* the gas-phase ion-pair formation e⁻ + ClNO → NO⁺ + Cl⁻ + e⁻: B2GP-PLYP-D3(BJ)//ωB97X-D3(BJ) (remark: not checked against measurements) thermochemical onset at 0 K 7.30 eV
* amorphous indium gallium oxide with an atomic In:Ga ratio of 1:5, Ga atom (bonded to 5 O; to 6 O without the defect; 2.48 Å from the defect) at an O vacancy (charge 0; the missing O was bonded to 1 In and 2 Ga; nearest metals In at 1.5 Å, Ga at 1.8 Å, Ga at 2.5 Å, Ga at 3.4 Å and Ga at 3.7 Å): LAK on r2SCAN geometries (remark: such values missed their lab check; a learned potential made the glass) nuclear quadrupole coupling constant C_Q of ⁷¹Ga 21.3 MHz
* otherwise hydrogen-terminated Si(001) 2x1 surface, reaction SiH3Cl(g) → SiH3* + Cl* (dissociative adsorption) at neighbouring atoms of two dimers in one row (bare Si and bare Si), slab model with a 2.36 nm² lateral cell: transition-state theory on rev-vdW-DF2//r2SCAN+rVV10 (remark: r2SCAN+rVV10 missed its lab check on barriers) lg(k/s⁻¹), adsorbed state → TS, at 800 °C 11.5
* Al (space group Fm-3m), (221) surface, unreconstructed, vicinal to (111): RPBE on rescaled PBEsol geometries (remark: not checked against measurements) E_surf 0.87 J/m²; vs experimental value: Al (Fm-3m): mean surface energy 1.1 J/m² (300 K, approximate)